DFT results

| Formula | System | Method | Remark | ΔE vs. wurtzite (B4) [meV per formula unit] |
|---|---|---|---|---|
| Mg-doped rocksalt ZnS with 25% of the cation sites substituted | stress-free, Zn36Mg12S48 SQS supercell, one configuration | r²SCAN+rVV10 | this method missed its lab check | 388.1 |
| layered hexagonal (held flat) AlN with Be on 4.17% of the cation sites and Ge on 4.17% of the cation sites | stress-free, one quasi-random Al44Be2Ge2N48 cell | r2SCAN | not checked against measurements | 255.9 |